DFT results

At the PBEsol level, TiRuPt2Si5 in No. 156 (+1.5% uniaxial strain along [0001]) shows a N(E) within ~0.2 eV of EF of 0.358 states/eV per atom, a strain energy of 1.751 meV/atom and a uniaxial stress (+ tensile, − compressive) of 2.397 GPa.
At the r²SCAN+rVV10 level, KMn2Cl7 in No. 65 (remark: not the ground state) shows a max. atomic spin moment ms of 3.717 Bohr magnetons.
According to GFN1-xTB (tight binding), Pb5MgSe6 in No. 12 has a lowest Γ-point phonon frequency excluding acoustic modes (imaginary reported as negative) of 24.94 cm^-1.
At the PBEsol level, KVS2 in R3m shows a formation energy of -1.04 eV per atom.
According to r²SCAN50, MgBeMn2Te4 in No. 8 has a theoretical band gap Eg of 4.91 eV.
According to N12, CdZnSe2 in No. 123 has a N(E) within ~0.2 eV of EF of 0.323 states/eV per atom, a Fermi velocity averaged over the Fermi surface of 3.698 10⁵ m/s, a Hill shear modulus of 29.08 GPa, a Young's modulus (Voigt–Reuss–Hill average) of 76.24 GPa, a single-crystal elastic constant C11 of 105.7 GPa and a single-crystal elastic constant C12 of 49.56 GPa.
According to SevenNet-0 (machine-learned potential), SrTl2Se2O8 in No. 166 has a Hill shear modulus of 3.16 GPa, a Young's modulus (Voigt–Reuss–Hill average) of 8.80 GPa, a single-crystal elastic constant C11 of 29.86 GPa, a single-crystal elastic constant C12 of 26.66 GPa, a single-crystal elastic constant C13 of 4.89 GPa and a single-crystal elastic constant C33 of 13.15 GPa.
At the PBEsol level, VMo5Sn2 in No. 115 shows a cell volume per atom of 16.0 Å³/atom.
According to HSE06, FrRb2SbTe4 in I-42m has a theoretical band gap Eg of 1.60 eV.
At the PBEsol level, Ti8Mn3Ag in P4/mmm shows a cell volume per atom of 14.6 Å³/atom.
According to r²SCAN, TiSiSe in No. 129 (remark: doubtful: it relaxed to a cell whose proportions differ from the given one's by over 8%) has a Hill shear modulus of 48.88 GPa, a Young's modulus (Voigt–Reuss–Hill average) of 113.9 GPa, a single-crystal elastic constant C11 of 247.1 GPa, a single-crystal elastic constant C12 of 64.04 GPa, a single-crystal elastic constant C13 of 31.52 GPa and a single-crystal elastic constant C33 of 27.37 GPa.
At the PBEsol level, Ru4Co2NiAl7 in C2/m shows a formation energy of -0.67 eV per atom.
According to r²SCAN, WV3O8 in Cmmm has a d_max from W to its first coordination shell of 1.936 Å.
At the MACE-MPA-0 (machine-learned potential) level, Ti7Sn4 in No. 166 (remark: without LO-TO splitting) shows a highest phonon wavenumber at q = 0 (without LO–TO splitting) of 224 cm^-1.
At the PBEsol level, Sr2Ta2O7 in Cmc21 (remark: doubtful) shows a harmonic average of the effective mass of holes over crystal directions of 1.805 m_0.
According to r²SCAN, Mg3VCo4 in No. 166 has a volumetric mass density of 5.933 g/cm^3, an average nearest-neighbor distance ⟨dNN⟩ of 2.450 Å, a unit cell dimension a of 4.158 Å, a c of 20.17 Å and a mean distance between the cobalt site and the 14 closest atoms of 2.709 Å.
At the MACE-MPA-0 (machine-learned potential) level, Co4Ag in No. 166 shows a Hill shear modulus of 69.75 GPa, a Young's modulus (Voigt–Reuss–Hill average) of 182.4 GPa, a single-crystal elastic constant C11 of 292.2 GPa, a single-crystal elastic constant C12 of 122.0 GPa, a single-crystal elastic constant C13 of 75.92 GPa and a single-crystal elastic constant C33 of 290.2 GPa.
According to r²SCAN+D3(BJ), Li2Bi2ZrO4Se2 in No. 139 has an effective mass of electrons of 0.30 m_0.
At the SOGGA level, I2Br in No. 5 (-1% uniaxial strain along [100]) shows a theoretical band gap Eg of 1.15 eV.
At the r²SCAN+D3(BJ) level, Sb6S2Te7 in No. 12 shows a unit cell dimension a of 20.64 Å, a cell length b of 4.198 Å, a c of 13.95 Å, a volumetric mass density of 6.021 g/cm^3, an average nearest-neighbor distance ⟨dNN⟩ of 2.869 Å and a lattice parameter β (conventional cell) of 129.6 degrees.
At the WC level, CaFeNiSi2 in No. 119 (-2% biaxial strain in the (001) plane) shows a cell volume per atom of 14.4 Å³/atom.
According to r²SCAN, PdSiS in No. 29 has a cell volume per atom of 16.4 Å³/atom.
At the rev-vdW-DF2 level, HfZrS6 in No. 6 shows a cell volume per atom of 20.5 Å³/atom.
According to GLLB-SC, Cs2LiNF6 in No. 225 (at 3 GPa) (remark: doubtful) has a harmonic average of the effective mass of holes over crystal directions of 6.413 m_0.